rev-vdW-DF2 gives a substitutional Hf atom in the topmost atomic layer of the stepped Ir(211) surface a height of the hafnium atom over the uppermost atoms of the pristine surface of 0.19 Å, an off-site displacement of Hf of 0.24 Å, a shortest Hf–Ir distance of 2.68 Å, a q_Bader(Hf) of 1.54 e and a maximum displacement of the host atoms of 0.08 Å.
rev-vdW-DF2 gives substitutional Hf at the Ti site 1.0 Å below the Si-terminated C54-TiSi₂(111) surface (axes a < b < c) (remark: the clean surface is partly reconstructed) a height of the hafnium atom over the uppermost atoms of the pristine surface of -0.85 Å, an off-site displacement of Hf of 0.13 Å, a shortest Hf–Si distance of 2.57 Å, a q_Bader(Hf) of 1.20 e and a maximum displacement of the host atoms of 0.18 Å.
rev-vdW-DF2 predicts that one Hf atom filling a monovacancy 4.1 Å beneath the Cu(111) surface has a height of the hafnium atom over the uppermost atoms of the pristine surface of -4.04 Å, an off-site displacement of Hf of 0.10 Å, a shortest Hf–Cu distance of 2.60 Å, a q_Bader(Hf) of 1.35 e and a maximum displacement of the host atoms of 0.18 Å.
rev-vdW-DF2 gives the Hf_Si defect 4.9 Å beneath the Ni/Si-terminated (111) surface of NiSi (axes b < a < c) a height of the hafnium atom over the uppermost atoms of the pristine surface of -4.65 Å, an off-site displacement of Hf of 0.37 Å, a shortest Hf–Ni distance of 2.46 Å, a shortest Hf–Si distance of 2.81 Å, a q_Bader(Hf) of 1.48 e and a maximum displacement of the host atoms of 0.49 Å.
rev-vdW-DF2 predicts that Hf substituting for one Al atom in the top layer of Al/Ir-terminated IrAl(110) has a height of the hafnium atom over the uppermost atoms of the pristine surface of 0.08 Å, an off-site displacement of Hf of 0.08 Å, a shortest Hf–Ir distance of 2.70 Å, a shortest Hf–Al distance of 2.99 Å, a q_Bader(Hf) of 1.57 e and a maximum displacement of the host atoms of 0.11 Å.
rev-vdW-DF2 gives substitutional Hf at the Mo site 4.6 Å below the Si-terminated (10-11) surface of hexagonal MoSi₂ a height of the hafnium atom over the uppermost atoms of the pristine surface of -4.52 Å, an off-site displacement of Hf of 0.05 Å, a shortest Hf–Si distance of 2.59 Å, a shortest Hf–Mo distance of 3.13 Å, a q_Bader(Hf) of 1.17 e and a maximum displacement of the host atoms of 0.10 Å.
rev-vdW-DF2 gives one Hf-for-Si substitution 0.4 Å deep in TaSi₂(10-12) with Si termination a height of the hafnium atom over the uppermost atoms of the pristine surface of 0.02 Å, an off-site displacement of Hf of 0.40 Å, a shortest Hf–Si distance of 2.72 Å, a shortest Hf–Ta distance of 2.83 Å, a q_Bader(Hf) of 0.86 e and a maximum displacement of the host atoms of 0.26 Å.
rev-vdW-DF2 gives a single Hf-for-Cu substitution 3.5 Å under the terminating Al plane of θ-CuAl₂(001) (remark: a host atom moved far off its site; metastable, as a structure with a displaced host atom lies lower) a height of the hafnium atom over the uppermost atoms of the pristine surface of -3.00 Å, an off-site displacement of Hf of 0.71 Å, a shortest Hf–Al distance of 2.69 Å, a shortest Hf–Cu distance of 2.87 Å, a q_Bader(Hf) of 0.61 e and a maximum displacement of the host atoms of 1.38 Å.
rev-vdW-DF2 predicts that a single Hf_Si defect 0.5 Å beneath the Si-terminated t-WSi₂(112) surface has a height of the hafnium atom over the uppermost atoms of the pristine surface of -0.38 Å, an off-site displacement of Hf of 0.41 Å, a shortest Hf–Si distance of 2.57 Å, a shortest Hf–W distance of 2.80 Å, a q_Bader(Hf) of 1.24 e and a maximum displacement of the host atoms of 0.37 Å.
rev-vdW-DF2 predicts that one Hf atom filling a monovacancy 2.2 Å beneath the Ta(110) surface has a height of the hafnium atom over the uppermost atoms of the pristine surface of -2.22 Å, an off-site displacement of Hf of 0.03 Å, a shortest Hf–Ta distance of 2.86 Å, a q_Bader(Hf) of 0.84 e and a maximum displacement of the host atoms of 0.10 Å.
rev-vdW-DF2 predicts that Si-terminated Mo₃Si(110) with one Mo atom 1.5 Å below the surface replaced by Hf has a height of the hafnium atom over the uppermost atoms of the pristine surface of -1.41 Å, an off-site displacement of Hf of 0.13 Å, a shortest Hf–Mo distance of 2.49 Å, a shortest Hf–Si distance of 2.69 Å, a q_Bader(Hf) of 1.05 e and a maximum displacement of the host atoms of 0.10 Å.